{"formula": "Ga4Al2P3Sb3", "sg": "P-4m2", "xc": "SevenNet-0 (machine-learned potential)", "atomic volume [Å3/atom]": 25}
{"formula": "L10 TiGa", "xc": "DFT-PBE", "lowest Γ-point phonon frequency excluding acoustic modes (imaginary reported as negative) [1/cm]": 182.9}